{"compound": "monoclinic CdCu2S3SnTe", "space_group": "Cm, No. 8", "method": "PBEsol", "atomic volume [Å3/atom]": 22.7}
{"compound": "monoclinic Mo5W2", "space_group": "C2/m, No. 12", "method": "MACE-MPA-0 (machine-learned potential)", "atomic volume [Å3/atom]": 15.8}
{"compound": "monoclinic Co4IrNi2PtSi8", "space_group": "Cm, No. 8", "method": "PBE", "atomic volume [Å3/atom]": 12.8}
{"compound": "Sn3S2Se4", "space_group": "P3m1", "system": "Bi substituting for Sn (site 2 of 3), 1 in 12", "method": "r2SCAN", "remark": "doubtful: it includes the strain energy of another functional's geometry", "ΔE_sub [eV]": 1.10}